DFT results

Task: estimate the GGA-PBEsol result for KTaO3 perovskite ((110) film at -2% biaxial strain, space group Amm2, pseudocubic axes a ≤ b) (remark: not checked against measurements; functionals disagree on whether it's polar).
Answer: mean polar displacement of Ta along a 0.016 Å, mean polar displacement of Ta along b 0.015 Å and mean polar displacement of Ta along c 0.000 Å